Computed values

Al5NP4 (R3m, no. 160); GGA-PBEsol; average electron effective mass: 0.21 m_0
Zn3PI3 (Pm, no. 6); PBEsol+U; average electron effective mass: 0.17 m_0
Rb2Ag2TiSe4 (C222, no. 21); HSE06; average electron effective mass: 0.82 m_0
LiZrIrPb (F-43m); TM; average electron effective mass: 5.06 m_0
MgZn3Se4 (Pm, no. 6); vdW-DF2; average electron effective mass: 0.09 m_0
Mg4ZnS4Se (R3m, no. 160); LDA; average electron effective mass: 0.20 m_0
BeZn3S4 (P-43m, no. 215); GLLB-SC; average electron effective mass: 0.25 m_0
Ag6N2O6SeS (R3, no. 146); PBEsol+D3(BJ); average electron effective mass: 0.59 m_0
CsRb2TcO4 (I-4, no. 82); GGA-PBEsol; average electron effective mass: 1.44 m_0
CdBe2S2Se (Imm2, no. 44); r²SCAN; average electron effective mass: 0.46 m_0
AuCuGa2O4 (P-6m2, no. 187); r²SCAN; average electron effective mass: 0.46 m_0
Li2YAlSeS3 (Pm, no. 6); AM05; average electron effective mass: 0.44 m_0
Cs3K2AuSb2 (R-3m, no. 166); r²SCAN; average electron effective mass: 0.23 m_0
TlGa2Al3As6 (P3m1, no. 156); HSE06; average electron effective mass: 0.07 m_0
Cu2GeS3 (Cmc2_1, no. 36); HSE06; average electron effective mass: 0.20 m_0
Zn3CdO4 (P-43m, no. 215); r²SCAN; average electron effective mass: 0.13 m_0